hexagonal Th2CoAu3 (P-6m2, No. 187) | r2SCAN (remark: doubtful: the cell and its end members may not have kept one structure) | energy of mixing ΔE_mix (reference states: ThAu2 and ThCo2, both in space group P6/mmm) 87.74 meV atom⁻¹
wurtzite MgSe (P63mc), (11-20) surface, 6.3 Å film | PBE+D3(BJ) | conduction band minimum below the vacuum level 3.2 eV
beta-RuP4 (P-1) | rev-vdW-DF2 | calculated bandgap energy 1.1 eV; vs experiment: band gap = 0.64 eV (h, triclinic, powder, 400 to 550 K, thermal gap, twice the resistivity activation energy, resistivity vs temperature)
rhombohedral ordered Mg0.8Zn0.2O (R-3m, No. 166), neutral oxygen vacancy defect (Vac_O) (site 2 of 3), 40-atom cell | PBE | mean radial displacement of the defect's first coordination shell (positive outward) 0.015 Å | greatest distance moved by any host atom 0.017 Å
monoclinic ordered SnSe0.75S1.25 (Cm, No. 8) | MACE-MPA-0+D3(BJ) (machine-learned potential) | K0 35 GPa
orthorhombic CuNiSn8 (C222, No. 21) | PBE (remark: doubtful: it includes the strain energy of another functional's geometry) | heat of formation 0.0 eV per atom
cubic InN (F-43m, No. 216), sulfur at the nitrogen position (S_N), 6.25% S | AM05 | calculated energy gap between occupied and unoccupied states 0.000 eV
epsilon-FeSi-type NiSi, neutral nickel vacancy defect (Vac_Ni), 32-atom cell, Si-rich | SevenNet-l3i5 (machine-learned potential) | E_form 0.0 eV
rock-salt ZnO (Fm-3m, No. 225), neutral oxygen vacancy defect (Vac_O), 32-atom cell, O-rich | PW91 (remark: doubtful: it includes the strain energy of another functional's geometry) | E_form 4.4 eV
monoclinic LaLu2YO6 (Pm, No. 6) | SevenNet-l3i5+D3(BJ) (machine-learned potential) | aggregate shear-wave velocity VS 2.398 km s⁻¹ | θD^el 334.9 K
rock-salt ZrN (Fm-3m), (110) surface, 8.1 Å film | LDA | average DOS within approximately ±0.2 eV of the Fermi level 0.533 states/eV per atom
monoclinic Mo3SSe4Te (Cm, No. 8), ultrathin sheet, 2 layers | PBE+D3(BJ) | ⟨dNN⟩ 2.504 Å | z_max − z_min of the atomic positions 10.03 Å | average layer-to-layer distance 6.438 Å